Computed values

Rh(111) clean surface, reaction Hf(NMe2)4 → Hf(NMe2)3* + NMe2* (dissociative adsorption), surface cell area 0.99 nm²; r²SCAN+rVV10 (remark: crowded by its periodic images; r2SCAN+rVV10's magnetism here may be an artefact); Bader charge of reacting Rh (TS): -0.18 e; Bader charge of reacting Hf (TS): 2.25 e; Bader charge of reacting N (TS): -1.07 e